DFT results

- luzonite Ga3AlAs4, substitutional Cl on the As site, an ordered alloy: DFT (r2SCAN) Q_Bader(Cl), q = +2 -0.79 e, Q_Bader(Cl), q = 0 -0.84 e
- rock-salt GaN co-doped with 8.33 at.% Be and 8.33 at.% Zr (cation basis), stress-free, one quasi-random Ga40Be4Zr4N48 cell: HSE06 on r2SCAN+rVV10 geometries (remark: not checked against measurements) valence band top measured from that of the wurtzite phase, using anion alignment 0.05 eV, conduction band minimum relative to that of the wurtzite phase, anion-aligned -0.65 eV
- sulfur at the coincidence-lattice interface of molybdenum (110) with the tantalum-terminated (0001) face of WC-type TaN, one solute atom per 1.05 nm², matched at 15:14 surface cells, rotated by 0.4°, TaN strained by 1.4% and -0.7%: RPBE (remark: the same calculation in r2SCAN missed its lab check; an idealized interface, with no sites tried inside the TaN) Rice-Wang change in work of separation per solute atom, solute on the Mo fracture surface (negative if embrittling) -3.74 eV
- t-ZrO2 (112) slab in vacuum (P42/nmc, 16 cation layers), indexed on a 3.6 × 3.6 × 5.2 Å cell, bare: PBEsol on r2SCAN+rVV10 geometries (remark: not checked against measurements; it may have no barrier to the lower form; only metastable) surface energy σ (mean of both faces) 1.56 J/m², energy difference E − E_m (m: bulk monoclinic P21/c phase) 304.2 meV per cation, magnitude of the vacuum potential step across the slab 0.00 eV
- surface step Rh(chd)* + O* → Rh* + cyclo[CH(O)CHCH2CH2CHCH]* on the Rh(100) surface, chd: 1,3-cyclohexadiene: harmonic transition-state theory on RPBE//rev-vdW-DF2 (remark: the saddle is only one stage's, and another may be higher; a lower path, on which other bonds change too, may exist; the barrier may be too low, as DFT didn't follow the whole path; the barrier may be far too high, as the path may not begin at the reactant's lowest pose; DFT didn't follow the whole path) base-10 logarithm of the per-site forward rate constant in s⁻¹ at 200 °C and unit coverages -3.0, base-10 logarithm of the per-site forward rate constant in s⁻¹ at 300 °C and unit coverages -0.3, base-10 logarithm of the per-site forward rate constant in s⁻¹ at 400 °C and unit coverages 1.5, log10 of the reverse rate constant in s⁻¹ at 300 °C, per site at unit coverages 6.4
- the aqueous cleavage of the Si-N bond of Si(NHSiH3)2F-NHSiH3 (a cluster model of silicon nitride) by water (helped by acetic acid), 3 further explicit waters, etchant at 1 mol/L, an alternative to the lowest path found, associative path: LC-ωPBE-D3(BJ)/SMD//B3LYP-D4 (remark: this method missed its lab check; ωB97M-V's Si-N barriers are far below those from measured etch rates) Gibbs free energy barrier at 25 °C (largest rise from the reactants or any preceding minimum) 50.7 kJ/mol
- the reaction Al(CH3)3* → Al(CH3)2* + CH3* on Al-terminated γ-TiAl(110) precovered with 8.8 Cl per nm², 1.37 nm² cell: RPBE//rev-vdW-DF2 (remark: this method puts whole depositions too far uphill; the surface itself rearranges; the layer rearranges into a lower form than its reference; an adsorbed state may be short-lived; the layer has a lower arrangement that the search missed; the search may have missed a lower arrangement of the layer; may include a further rebuilding of the surface; the layer is metastable) ΔE_rxn (species adsorbed separately) -0.55 eV
- adsorbate-free Cu(110), band of the symmetric Si-C stretch of CH3 bonded to Si (one mode per cell) at the reacting site after the step SiMe3(NMe2) → SiMe3* + NMe2*, 1.1 nm² cell: r2SCAN+rVV10 (remark: such values missed their lab check in r2SCAN+rVV10; the product may have lower forms) harmonic frequency 611 1/cm, ω_harm (D in place of H) 552 1/cm
- Pca2_1 HfO2:Mg with 3.12% Mg on the cation sublattice and 1.56% compensating plus 1.56% uncompensated V_O on the O sublattice, stress-free, one quasi-random Hf31MgO62 cell, lowest unconstrained path found for polarization reversal in 32 formula units: r2SCAN+rVV10 (remark: not checked against measurements; may be too high; a path that begins at a vacancy wasn't tried) transition-state energy for polarization switching, relative to the initial polar state 55.5 meV per formula unit
- antiferrodistortive SrTiO3, substitutional Nb on the Ti site, charge +1, atom: O with 1 Nb at 1.96 Å, 1 Ti at 2.01 Å and 4 Sr at 2.67 to 2.94 Å, 2.0 Å from the defect: HSE06 ΔSCF on r2SCAN geometries (remark: such values missed their lab check) O 1s core-level shift relative to the same site in the perfect crystal 0.34 eV, ΔE_B(O 1s) relative to the perfect-crystal O site average 0.33 eV
- heterostructure of SiO2 on 4H-SiC with (1-100) substrate orientation, O atom (bonded to 1 H at 1.00 Å and 1 Si at 1.61 Å with an angle of 112°; bonded to the added H; 2.0 Å into the amorphous SiO2 from the interface) at interstitial H (charge -1; 1.2 Å into the amorphous SiO2 from the interface) in a stack: PBEsol ΔSCF on HSE06 geometries (remark: atoms' shifts narrowly missed their lab check; one small model of the interface; its carriers may lie in a trap of the stack's own; the H stays a proton, with its electrons on the stack's own atoms) oxygen 1s binding energy minus its average over the interior of the amorphous SiO2 lacking the defect -2.19 eV, oxygen 1s chemical shift excluding final-state screening, referred to the average photoemission line inside the amorphous SiO2 film without the defect -1.66 eV, final-state relaxation component of the oxygen 1s photoemission shift from the average line inside the amorphous SiO2 before the defect is introduced -0.53 eV
- BeTe (F-43m), in tension along [100], other stresses relaxed: DFT (r2SCAN) (remark: past the first instability in r2SCAN) true tensile stress σ at ε = 30% 21.7 GPa, true tensile stress σ at ε = 32.5% 22.8 GPa, true tensile stress σ at ε = 35% 23.6 GPa, true tensile stress σ at ε = 37.5% 24.3 GPa, true tensile stress σ at ε = 40% 24.9 GPa, true tensile stress σ at ε = 42.5% 25.2 GPa
- amorphous multicomponent oxide with In, Ga and Zn cations in a mole ratio of 1:1:4, Zn atom (bonded to 4 O; 2.97 Å from the defect) at interstitial H (charge +1; as a hydroxyl; nearest metals Zn at 2.4 Å, Ga at 2.4 Å, Zn at 2.6 Å, In at 2.7 Å and Ga at 2.8 Å): DFT (r2SCAN) (remark: not checked against measurements; a learned potential made the glass; includes a lasting rearrangement of the glass; without the cell's charged background, about 0.2 eV higher per unit of positive charge; with the core hole its sign may differ) initial-state Zn 1s core-level shift (CLS) from the mean Zn binding energy in the defect-free film 0.05 eV, defect-induced initial-state shift in the Zn 1s binding energy of the same atom 0.20 eV
- hexagonal La2O3, substitutional Hf on the La site next to interstitial O, charge -1, C3 but nearly C3v symmetry, local vibrational mode: the 2nd highest of 4, mostly of atoms other than the defect's O: HSE06 at r2SCAN's lattice (remark: its lab check passed, but had no case like this; the structure may be metastable in r2SCAN) harmonic vibrational frequency 632 1/cm
- non-crystalline Ga-Zn oxide of metal composition Ga:Zn = 2:1, Ga atom (neighbours O at 1.88, 1.89 and 1.98 Å; H at 1.55 Å; nearest metal Ga at 3.02 Å; 1.55 Å from the defect) at interstitial H (charge -1; as H on metal; nearest metals Ga at 1.6 Å, Ga at 3.3 Å, Ga at 3.4 Å, Ga at 3.5 Å and Ga at 3.5 Å): LAK on r2SCAN geometries (remark: such values missed their lab check; a learned potential made the glass; usually not the lowest form at this charge; the sign means little, as η is near 1) ⁷¹Ga quadrupole coupling constant (C_Q) 36.0 MHz, quadrupole asymmetry parameter η 0.89
- amorphous multicomponent oxide with In, Ga and Zn cations in a mole ratio of 3:1:2, In atom (bonded to 5 O and 1 H; to 6 O without the defect; 2.25 Å from the defect) at an O vacancy holding two H (charge +2; as one H on metal and a hydroxyl; the missing O was bonded to 4 In; nearest metals In at 2.1 Å, In at 2.3 Å, In at 2.3 Å, In at 2.6 Å and Ga at 3.5 Å): HSE06 on r2SCAN geometries (remark: such values missed their lab check, which had only other elements; a learned potential made the glass) indium-115 quadrupolar coupling C_Q 139 MHz
- interstitial O near the interface of amorphous HfO2 on amorphous In2O3, 5.0 Å into the amorphous In2O3 from interface 2, bonded to 2 In + 1 O at charge +2, bonded to 3 In at charge -2: HISS (remark: one site in one model; one charge is only metastable; the glass itself may hold the carrier; includes a wider rearrangement of the stack; the defect moves or rebonds away from this site; not converged with the cell's size; the same calculation in HSE06 missed its lab check) E(0/-1) − E_V, with E_V of amorphous In2O3 3.12 eV
- non-crystalline Ga-Zn oxide of metal composition Ga:Zn = 5:1, Zn atom (bonded to 4 O; 3.37 Å from the defect) at interstitial H (charge -1; as H on metal; nearest metals Ga at 1.6 Å, Zn at 2.0 Å, Ga at 3.1 Å, Zn at 3.1 Å and Zn at 3.2 Å): HSE06 on r2SCAN geometries (remark: such values missed their lab check; a learned potential made the glass; usually not the lowest form at this charge; includes a lasting rearrangement of the glass) ⁶⁷Zn quadrupole coupling constant (C_Q) 12.4 MHz
- a rearranged form of fluorinated α-Al2O3(1-102), with terminal F and bridging F, after adsorbing 3.3 HF per nm², 1.22 nm² cell: r2SCAN+rVV10 (remark: a rebuilt layer, which a real surface needn't reach; from a provisional projection) mean ICOHP per H–O bond, added H with 1 O neighbours -9.21 eV, mean ICOBI per H–O bond, added H with 1 O neighbours 0.73
- amorphous multicomponent oxide with In, Ga and Zn cations in a mole ratio of 1:2:1, O atom (neighbours Ga at 1.85 Å (which has 4 O), Ga at 1.86 Å (4 O), Zn at 2.03 Å (4 O); 3.43 Å from the defect) at an O vacancy (charge 0; the missing O was bonded to 1 In, 1 Ga and 1 Zn; nearest metals In at 1.3 Å, Ga at 1.7 Å, Zn at 3.2 Å, In at 3.4 Å and Zn at 3.5 Å): r2SCAN with half a core hole (remark: such values missed their lab check; a learned potential made the glass; includes a lasting rearrangement of the glass) change in oxygen K-edge X-ray absorption onset energy from that of the same atom without the defect 0.28 eV, O K-edge XAS spectral centroid relative to that of the same atom in the absence of the defect 0.15 eV
- Si2H6* → SiH3SiH2* + H* on Ir(211) at an hfac precoverage of 1.6 nm⁻², 1.82 nm² cell, hfac: hexafluoroacetylacetonate: harmonic transition-state theory on rev-vdW-DF2 (remark: this method missed its lab check on clean surfaces' barriers; it may split as it lands) log10 of the rate constant of the forward reaction in s⁻¹ at 200 °C 9.2, log10 of the rate constant of the forward reaction in s⁻¹ at 300 °C 9.5, log10 of the rate constant of the forward reaction in s⁻¹ at 400 °C 9.7
- amorphous In-Zn oxide (In:Zn = 1:3), O atom (bonded to 1 In and 3 Zn; 3.32 Å from the defect) at interstitial H (charge +1; as a hydroxyl; nearest metals Zn at 2.4 Å, Zn at 2.5 Å, Zn at 2.7 Å, In at 2.8 Å and Zn at 3.0 Å): LAK on r2SCAN geometries (remark: such values missed their lab check; a learned potential made the glass) ¹⁷O C_Q 1.94 MHz
- the reaction H2O* → OH* + H* on Ru(10-15) precovered with 0.6 cymene per nm², 1.69 nm² cell, cymene: p-cymene: optB88-vdW//rev-vdW-DF2 (remark: the same calculation in rev-vdW-DF2 missed its lab check on clean surfaces' barriers; the search may have missed a lower arrangement of the layer; the clean surface's cell may differ in width) ΔE_TS relative to the clean surface (gas-phase reference for both) 0.10 eV
- α-cristobalite SiO2(101) surface with 4.9 single silanol groups per nm², band of the bend of CH bonded to two C and Ru (mixed with the C-C stretch of CH bonded to two C and Ru; the highest in wavenumber of 6 such; 2 modes per cell) at the reacting site after the step O-H* + RuCpEt(CO)2 → O-Ru(C5H5)(CO)2* + C2H6, 1.6 nm² cell: r2SCAN+rVV10 (remark: the product may have lower forms) contribution of the assigned motion to the band 59 %
- amorphous multicomponent oxide with In, Ga and Zn cations in a mole ratio of 5:1:3, In atom (bonded to 6 O at 2.10 to 2.31 Å), defect-free, quenched sample 5: r2SCAN with semicore states (remark: such values missed their lab check, which had only other elements; a learned potential made the glass) indium-115 quadrupolar coupling C_Q -147 MHz
- interstitial-type O defect near the boundary of non-crystalline ZrO2 on non-crystalline Al2O3, 0.9 Å into the amorphous Al2O3 from interface 1, bonded to 2 Al + 1 Zr at charge +2, bonded to 3 Al at charge -2: DFT (r2SCAN) (remark: one site in one model; the defect moves or rebonds away from this site; not converged with the cell's size; its depth differs with its charge; the same calculation in HSE06 missed its lab check) effective correlation energy U for defect charge q = 0 1.67 eV, effective correlation energy U for defect charge q = -1 -1.18 eV
- hafnon (HfSiO4), substitutional Al on the Si site next to substitutional Ti on the Hf site, charge +1, spin 1, about C1 symmetry, nucleus: Si with 4 O at 1.60 to 1.65 Å, 3.47 Å from the atom with the most spin: hybrid DFT (HSE06) (remark: the isotropic part lacks core polarization) ²⁹Si isotropic hf coupling (A_xx + A_yy + A_zz)/3 7.36 MHz, anisotropic HF interaction constant b for ²⁹Si (defined by A∥ = a + 2b) 0.28 MHz
- Ni interstitial in a-WO3, charge +2, mean over cells: DFT (r2SCAN) (remark: a learned potential made the glass) Bader charge on the nickel (Ni) atom at the migration transition state 1.39 e, net spin moment at the transition state of migration 2 μ_B, d_NN(Ni) at the migration transition state 1.86 Å, glass strain energy at the top of the migration barrier 2.25 eV
- rutile GeO2 (P42/mnm), Cu on Ge's site, charge -2, spin 1/2, about C2h symmetry, nucleus: Cu with 6 O at 1.95 to 2.05 Å, part of the defect and with the most spin: PBEsol on HSE06 geometries (remark: transition-metal guests' couplings missed their lab check; much of the isotropic part may be the PAW potential's error; the orbital term is left out, and may be large) A_iso(⁶³Cu) -228 MHz
- extra Pt atom in amorphous fluorosilicate glass (SiOF) with 7% F, charge 0, mean over cells: DFT (r2SCAN) (remark: not checked against measurements; the glass is a bond-switching model) barrier to diffuse 10 Å from its lowest-energy site 1.39 eV
- β-Ga2O3 (C2/m), Ca on Ga's site next to Zn on Ga's site, charge -1, spin 1/2, on the Ga site with 4 O at a mean 1.84 Å and the Ga site with 6 O at a mean 2.00 Å, about C1 symmetry, nucleus: Ca with 6 O at 2.18 to 2.32 Å, part of the defect, 2.24 Å from the atom with the most spin: r2SCAN on HSE06 geometries ⁴³Ca quadrupolar coupling constant C_Q 2.91 MHz, integrated spin magnetization in the atom's Voronoi volume -0.004 electrons
- SiH3SiH* dissociation into SiH3* and SiH* on the Si/Ti-terminated Ti5Si3(0001) surface: harmonic transition-state theory on r2SCAN+rVV10//rev-vdW-DF2 (remark: the same calculation in rev-vdW-DF2 missed its lab check on barriers; run without spin, with rev-vdW-DF2's change with spin added; the program warned about an electronic state; an earlier saddle may be higher) log10 of the rate constant of the forward reaction in s⁻¹ at 200 °C 8.9, log10 of the rate constant of the forward reaction in s⁻¹ at 300 °C 9.5, log10 of the rate constant of the forward reaction in s⁻¹ at 400 °C 9.9, log10 of the reverse rate constant in s⁻¹ at 300 °C, per site at unit coverages -0.3